DFT results

crystal & symmetry & functional & remark & result \\
\hline
ordered SnTe0.75Se0.25 & C2 & optB86b-vdW & doubtful: it includes the strain energy of another functional's geometry & energy of formation -0.19 eV/atom \\
CsIn2ClBr2 & I4/mmm & GGA-PBEsol & - & hole mass (harmonic mean over directions) 0.431 m_e; elastic constant C11 26.49 GPa; elastic constant C12 20.98 GPa; elastic constant C13 6.26 GPa; elastic constant C33 37.07 GPa \\
Cd2PbHgSTe3 & Pm & GGA-PBEsol & - & volume 34.4 Å³/atom \\
Mg3ZnO2S2 & C2 & GGA-PBEsol & - & mean electron mass 0.24 m_e \\